DFT results

[RPBE at r²SCAN's lattice] rocksalt MgO, O vacancy defect adjacent to H at an interstitial site, charge +1, Oh symmetry (remark: the H fills the vacancy): mean H–Mg distance (defect H to 6 Mg neighbours) = 2.189 Å